Computed values

At the harmonic transition-state theory on optB88-vdW//rev-vdW-DF2 level, the reaction TiCpCl3* → TiCl3* + (Cp)* on Si-terminated C54-TiSi2(111) precovered with 7.3 CH3 per nm² (1.36 nm² cell) (remark: the same calculation in rev-vdW-DF2 missed its lab check on clean surfaces' barriers; the surface itself rearranges; counts from the reactant's rearranged layer; the top may be too high, as its layer is in a higher form than the reactant's; may include a further rebuilding of the surface; only an estimate, as no saddle converged; may be too fast, as any rise to the separated fragments isn't counted) shows a log10 of the reactive uptake coefficient at 300 °C, excluding site blocking by the layer of -22.3.
According to RPBE//PBE0-D3(BJ), the gas-phase reaction CH3CH2NCH2 → CH2NCH2 + CH3 (remark: not checked against measurements) has a ΔH_rxn at 298 K of 281.3 kJ/mol.
At the HSE06 ΔSCF level, an As atom (bonded to 1 As at 2.48 Å, 2 Ga at 2.49 to 2.57 Å and 1 Al at 2.72 Å; 2.5 Å from the defect's centre; 0.9 Å into the GaAs from the interface) at an As dangling bond (backed by two Ga and one Al) (charge +1; 1.0 Å into the GaAs from the interface) in a stack of Al2O3 on As-terminated GaAs(001) (remark: atoms' shifts narrowly missed their lab check; one small model of the interface) shows a ΔBE (As 3d, same atom, with defect minus without) of 1.32 eV.
At the HSE06 hybrid DFT level, N on O's site near the interface of amorphous HfO2 on amorphous InGa3Zn2O8 (1.5 Å into the amorphous InGa3Zn2O8 from interface 1, at a site bonded to 2 Ga + 1 Hf) (remark: one site in one model; this method missed its lab check) shows a 14N isotropic hyperfine interaction at the main spin-bearing atom, charge state 0 of 25.4 MHz.
According to PBEsol on r2SCAN geometries, the Ge_Ta defect in Ta2N (tantalum heminitride) [P-31m, no. 162] (remark: not checked against measurements) has a Ge impurity formation energy, referenced to bulk Ge and bulk Ta of 3.17 eV.
At the rev-vdW-DF2 level, the dissociation of adsorbed SiHCl3 into adsorbed SiCl3 and H on the Cl-covered, Si-terminated TaSi2(10-12) surface (7.9 Cl nm⁻²) (1.53 nm² cell) (remark: the surface itself rearranges; counts from the reactant's rearranged layer; the top may be too high, as its layer is in a higher form than the reactant's; may include a further rebuilding of the surface) shows a Si-H bond length in the transition state (breaking bond) of 1.66 Å, an absolute value of the transition-state imaginary frequency, frozen slab of 290 cm-1, a net QTAIM charge on the adsorbate in the transition state of -0.22 e and a zero-point energy contribution to the forward activation barrier of -0.10 eV.
At the r2SCAN (VASP) level, I on Se's site at the I2 stacking fault on (0001) in CdSe (cadmium(II) selenide) [P63mc, no. 186] (charge +1) shows a Q_Bader(I), site nearest the fault plane of -0.5 e, a distance from I on the site closest to the fault plane to its nearest Cd neighbor of 3.017 Å, an off-site shift Δr(I) at the site closest to the fault of 0.02 Å, a QTAIM charge of I at a site remote from the fault of -0.5 e, a shortest I–Cd bond length far from the fault of 3.020 Å and an I off-site displacement (far from the fault plane) of 0.03 Å.
According to rev-vdW-DF2 with HSE06 band edges, Co on In's site in ZnInGaO4 [R3m] (with the pure elements as reservoirs) (remark: not checked against measurements) has a defect formation enthalpy with the Fermi energy at midgap of 1.93 eV and a ground-state defect charge for E_F − E_V = E_g/2 of 0.00 e.
At the DFT (PBEsol) level, the band of the torsion of OH bonded to Hf (one mode per cell) at the reacting site after the step Hf-O-H* + SiMe3(NMe2) → Hf-O-SiMe3* + HNMe2 (earlier: HfCl4 binds at O-H and loses Cl as HCl, then H2O replaces the grafted group's Cl with OH, releasing HCl (three times)) on SiO2(101) (α-cristobalite, 4.9 single silanols/nm²) (1.6 nm² cell) (remark: not checked against measurements; another conformer than in r2SCAN+rVV10; a dipole slope is far from the other methods'; the product may have lower forms; less sure, as it couples to atoms that were held) shows a per-cell infrared absorption intensity for light polarized normal to the surface of 7.4 km/mol.
At the r2SCAN meta-GGA level, polar orthorhombic (Pca21) ZrO2 with Ti on 12.5% of the cation sites (clamped to the polar phase's (001) plane at -2% biaxial strain, in its own lowest orientation, one quasi-random Zr28Ti4O64 cell) (remark: not checked against measurements) shows an energy relative to the polar o-phase (Pca2_1) film of -6.4 meV per formula unit.
According to r2SCAN meta-GGA, an O atom (bonded to 4 In at 2.06 to 2.63 Å) in amorphous indium zinc oxide with an atomic In:Zn ratio of 5:1 (defect-free, quenched sample 3) (remark: such values missed their lab check; a learned potential made the glass) has a ¹⁷O NMR quadrupolar coupling parameter C_Q of 1.63 MHz and an asymmetry parameter of the nuclear quadrupole interaction of 0.68.
According to DFT (PBEsol), a single Ag adatom at an A step (with a square microfacet) of Cu(111) has a relative energy of the lower-edge step site (terrace = 0) of -0.514 eV.
According to r2SCAN meta-GGA, an H atom (neighbours In at 1.79 Å (which has 4 O), In at 2.08 Å (5 O); nearest O at 2.77 and 2.84 Å) at an O vacancy holding two H (charge +2; as one H on metal and a hydroxyl; the missing O was bonded to 2 In, 1 Ga and 1 Zn; nearest metals In at 2.2 Å, Zn at 2.2 Å, In at 2.3 Å, Ga at 2.3 Å and In at 3.4 Å) in amorphous indium gallium zinc oxide with an atomic ratio of In:Ga:Zn = 5:1:3 (remark: such values missed their lab check, which had only other elements; a learned potential made the glass) has a ²H quadrupole coupling constant C_Q of 0.062 MHz and an asymmetry parameter of the nuclear quadrupole interaction of 0.11.
At the PBEsol + defect scattering theory level, the (Vac_Li–N_i) defect complex in LiAl (lithium aluminide) [Fd-3m, no. 227] (in a hole beside the vacant site) (remark: not checked against measurements; less reliable, as a host atom has left its site) shows a dρ_0/dc (c → 0) of 48.5 μΩ cm per at.%.
At the optB88-vdW//rev-vdW-DF2 level, the reaction Rh(acac)(cod)* → Rh(CH3C(O)CHC(CH2)O)(cod)* + H* on Rh(111) precovered with 11.4 Al per nm² (1.57 nm² cell, acac: acetylacetonate, cod: 1,5-cyclooctadiene) (remark: the same calculation in rev-vdW-DF2 missed its lab check on clean surfaces' barriers; the layer has a lower arrangement that the search missed; the surface itself rearranges; the search may have missed a lower arrangement of the layer) shows a transition-state level on the energy profile, with the gas-phase reactant as zero of -2.77 eV.
At the r2SCAN+rVV10 level, a C atom (bonded to 3 F and C; one of 2 alike) of intact adsorbed hexafluoroacetylacetone (enol) on ZnO(10-10) (wurtzite), fluorinated, 11.9 F per square nanometre (coverage 0.75 per nm²) (remark: the surface is metastable, as it has a lower form; at best metastable, as a reacted form is lower; a bond of the surface opens) shows a C-F bond length (min) of 1.33 Å, a max. C-F bond distance of 1.34 Å, a length of the C–C bond of 1.54 Å and a height above the topmost non-hydrogen atom of the adsorbate-free surface of 1.8 Å.
According to RPBE//r2SCAN+rVV10, the ligand transfer F* + NbCl5 → Cl* + NbFCl4, which hands Cl to a top Zr atom (originally bonded to 5 F and 3 O) on fluorinated m-ZrO2(-111) with 18.0 F/nm² (1.33 nm² cell) (remark: not checked against measurements; other bonds change too; the product has a lower form; the starting site has a lower form; the surface is metastable, as it has a lower form) has a reaction energy from the separated reactants to the separated products of 1.23 eV and a desorption energy of the volatile product of 0.00 eV.
According to r2SCAN with HSE06 band edges, the Ce_Ti defect in tetragonal barium metatitanate [P4mm, no. 99] (remark: the perfect host is probably unstable at 0 K; not checked against measurements) has an only stable charge state q of 0.00 e.
According to B3LYP-D4/C-PCM, HF2⁻-mediated Si–O bond scission in the SiO2 model cluster Si(OH)2F-OSiH3 in water (1 further explicit water, etchant at 1 mol/L, associative path) (remark: this method missed its lab check; with so few waters the barrier may be far off) has a G(top) − G(bottom) at 25 °C for the two points that set the ωB97M-V barrier of 51.0 kJ/mol.
At the RPBE level, In/Pd(111) (single adatom, B step, triangular microfacet) (remark: the slab's magnetism may be an artefact) shows a relative energy of the lower-edge step site (terrace = 0) of -0.537 eV.
At the optB88-vdW//rev-vdW-DF2 level, Si2H6* → SiH3SiH2* + H* on Ru(10-15) with 2.4 Me-amd per nm² (1.69 nm² cell, Me-amd: N,N'-dimethylacetamidinate) (remark: the same calculation in rev-vdW-DF2 missed its lab check on clean surfaces' barriers; an adsorbate has partly split; an adsorbed state may be short-lived; it may split as it lands) shows an activation barrier relative to the adsorbed reactant of 0.06 eV.
At the RPBE ΔSCF on r2SCAN+rVV10 geometries level, a C atom (in C5H5; bonded to H and 2 C, and to Mo of the surface) of the adsorbed product of the step CoCp2 → Co(C5H5)* + C5H5* on pristine Mo(110) (coverage 0.89 per nm²) (remark: not checked against measurements; the product may have lower forms) shows a shift in C 1s core ionisation energy (binding energy plus adsorbate-free surface work function) relative to carbon attached to 4 H in CH4 gas of -2.32 eV.
At the HSE06 on r2SCAN geometries level, an O atom (bonded to 2 Ga and 1 Zn; 2.80 Å from the defect) at an O vacancy (charge 0; the missing O was bonded to 3 Ga; nearest metals Ga at 1.5 Å, Ga at 1.6 Å, Ga at 2.2 Å, Ga at 3.1 Å and Zn at 3.5 Å) in amorphous gallium zinc oxide with an atomic Ga:Zn ratio of 5:1 (remark: such values missed their lab check; a learned potential made the glass) shows a ¹⁷O NMR quadrupolar coupling parameter C_Q of 5.59 MHz.
According to PBEsol ΔSCF on r2SCAN+rVV10 geometries, a Co atom (bonded to 7 C) of intact adsorbed CoCp(CO)2 on TiO2(101) (anatase, clean surface) (coverage 0.86 per nm²) (remark: its lab check passed, but had no case like this; its calibration, in a metal, may not carry over; less sure for a transition metal in a compound) has a Co 2p3/2 binding energy (referenced to the vacuum level of the adsorbate-free surface, calibrated to one measured line) of 786.20 eV.